DFT results

a-InGaZnO$_{4}$ (6.9 OH/nm²), band of the O-H stretch of weakly hydrogen-bonded OH bonded to two Zn (one mode per cell) at the reacting site after the step O-AlCl2* + H2O → O-AlCl(OH)* + HCl (earlier: AlCl3 monomer binds at O-H and loses Cl as HCl), A$_{cell}$ = 1.2 nm²
functional: DFT-PBEsol
remark: such values missed their lab check in r2SCAN+rVV10; one small patch, and a learned potential made the glass; the product may have lower forms
harm. freq.: 3481 cm^-1